Calculated properties

r2SCAN+rVV10 predicts that AuSb$_{2}$Xe$_{2}$F$_{12}$ (P-1, triclinic) has a hole mass (at 6° from [01−1]) of 9.2 m_e. r2SCAN+rVV10 gives TaRhS$_{4}$ (Pmn2$_{1}$, orthorhombic) a hole density of states mass of 4.7 m_e, an effective density of valence states at 300 K of 2.6e+20 per cm³ and a distance to the next valence band of 0.00 eV.